HfTi5N6 [P2/m], neutral Ti vacancy (site 3 of 3), 24-atom cell, from the pure elements
functional: DFT-PBEsol
formation energy: 3.62 eV

tetragonal ordered PbS<sub>0.5</sub>Se<sub>0.5</sub> [P4/mmm], (110) face, film 12.0 angstroms in thickness
functional: DFT-PBEsol
mean distance to the nearest neighbour: 2.782 Å
distance between the film's outermost nuclei: 8.962 Å
shortest distance between two atoms: 2.705 Å

tetragonal In<sub>3</sub>Ga<sub>2</sub>AlAs<sub>6</sub> [P-4m2], Si at the As position (site 2 of 3), 1-in-12 replacement
functional: DFT-PBEsol
substitution energy: 1.34 eV

orthorhombic SrSi [Cmcm]
functional: PBE+D4
computed band gap: 0.00 eV

trigonal InGaPAs [P3m1]
functional: HSE06@PBE
computed band gap: 0.74 eV

orthorhombic PAsO<sub>4</sub> [Pnma]
functional: PBEsol+D3(BJ)
mean electron effective mass: 1.16 m_e

TaAsBr, Ge at the As position in a sheet, 14.3% Ge-doped
functional: DFT-PBE
density of states within about 0.4 eV of the Fermi level: 0.527 states/eV per atom

hexagonal MoN [P6<sub>3</sub>/mmc], (10-10) face, film 12.3 angstroms in thickness
functional: DFT-PBEsol
mean distance to the nearest neighbour: 2.116 Å
distance between the film's outermost nuclei: 11.20 Å
shortest distance between two atoms: 2.082 Å

Hf2ZrSeS5, sheet
functional: DFT (r2SCAN)
ionization energy: 6.47 eV

monoclinic ordered Ga<sub>0.875</sub>Al<sub>0.125</sub>As [Pm], neutral As monovacancy (site 5 of 6), 32-atom supercell, referenced to the pure elements
functional: r2SCAN+D4
remark: doubtful: it includes the strain energy of another functional's geometry
formation energy: 3.85 eV

trigonal ScInGaN<sub>3</sub> [P3m1]
functional: DFT-PBE
computed widest gap near the Fermi level: 1.667 eV
computed gap between filled and empty levels: 1.667 eV

monoclinic Mg<sub>2</sub>ZnO<sub>3</sub> [P2<sub>1</sub>/m]
functional: DFT (r2SCAN)
volume: 9.4 Å³/atom

WS<sub>2</sub>, P at the S position in a sheet, 1-in-24 replacement
functional: vdW-DF-cx
remark: doubtful: the moment doesn't fit the electron count, so bands are partly filled on this k-mesh
net spin moment of the cell: 0.552 μB
largest spin moment on one atom: 0.095 μB

AlBN2 [Cm], neutral O interstitial, 32-atom cell
functional: rev-vdW-DF2
largest shift of a host atom: 0.732 Å

monoclinic CoFe [P2/c], (001) face, film 3.4 angstroms in thickness
functional: DFT-PBEsol
mean distance to the nearest neighbour: 2.266 Å
distance between the film's outermost nuclei: 2.256 Å
shortest distance between two atoms: 2.199 Å

trigonal HfSSe [P3m1], 2D form, 1 monolayer
functional: HSE06@PBE
computed band gap: 1.54 eV

cubic Zr<sub>4</sub>CN<sub>3</sub> [Pm-3m], neutral antisite C on the N sublattice, 32-atom supercell, referenced to the pure elements
functional: SevenNet-l3i5 (machine-learned potential)
formation energy: 1.48 eV

orthorhombic HfPtSi<sub>2</sub> [Pmn2<sub>1</sub>]
functional: DFT-PBE
lattice constant a: 4.109 Å
lattice constant b: 5.774 Å
lattice constant c: 5.294 Å
density: 11.36 g/cm³
mean distance to the nearest neighbour: 2.597 Å
shortest distance between two atoms: 2.539 Å

L12 NbCo3 [Pm-3m], neutral Co-on-Nb antisite, 32-atom cell
functional: DFT-PBEsol
largest spin moment on one atom: 1.987 μB

monoclinic InGa<sub>5</sub>Te<sub>5</sub>Se [Cm], 2D form, 2L
functional: PBE+D3(BJ)
cleavage energy: 0.34 J/m2

ScTlS2 [P63/mmc], (11-20) surface, 5.7 Å film
functional: DFT-PBE
mean distance to the nearest neighbour: 2.608 Å
distance between the film's outermost nuclei: 5.324 Å
shortest distance between two atoms: 2.448 Å

monoclinic Co<sub>2</sub>InSb [C2/m], (100) face, film 6.0 angstroms in thickness
functional: DFT-PBE
work function: 3.87 eV

monoclinic ZrSnSe<sub>4</sub> [C2/m], 2D form, 1 monolayer
functional: vdW-DF-cx
density of states within about 0.2 eV of the Fermi level: 0.207 states/eV per atom

tetragonal ThRhSi<sub>3</sub> [I4mm], neutral Si monovacancy (5-fold site), 25-atom host supercell
functional: DFT (r2SCAN)
mean outward shift of the defect site's first shell of neighbours: 0.151 Å
largest shift of a host atom: 0.212 Å

trigonal ScGe<sub>2</sub>SbTe<sub>5</sub> [P3m1], Al at the Ge position (site 2 of 2), 1-in-8 replacement
functional: DFT (LDA)
remark: doubtful: it includes the strain energy of another functional's geometry
substitution energy: -0.25 eV

rhombohedral ordered In<sub>0.4</sub>Ga<sub>0.6</sub>As [R3m], (11-20) face, film 6.3 angstroms in thickness
functional: SevenNet-l3i5 (machine-learned potential)
surface energy: 0.48 J/m2

BeGeAs2 [R3m], (11-20) surface, 7.7 Å film
functional: DFT-PBE
surface energy: 0.70 J/m2

Ca2Ge [Pnma], (010) surface, 9.6 Å film
functional: hybrid DFT (HSE06)
ionization energy: 2.96 eV

HfTi2 [C2/m]
functional: DFT (LDA)
shortest distance between two atoms: 2.718 Å

Li5NCl2 [R-3m]
functional: MACE-MPA-0 (machine-learned potential)
volume: 13.6 Å³/atom

CdHgZn3S5 [R3m], (11-20) surface, 3.9 Å film
functional: DFT-PBE
electron affinity: 3.31 eV

monoclinic Mg<sub>4</sub>Zn<sub>4</sub>Te<sub>5</sub>Se<sub>3</sub> [Pm]
functional: DFT-PBE
hole mass (harmonic mean over directions): 0.393 m_e
energy of mixing from MgZnSe2 and MgZnTe2 in the P3m1 structure: 31.13 meV/atom